DFT results

Formula  Symmetry  System  Functional  Remark  Result
Ru4CN2O  P2/m, monoclinic  -  TM  doubtful: it includes the strain energy of another functional's geometry  formation energy 0.52 eV atom⁻¹
CsNa2Bi  Pmmn  -1.5% uniaxial strain along [010]  MACE-MPA-0 (machine-learned potential)  -  mean atomic volume 41.3 Å³ per atom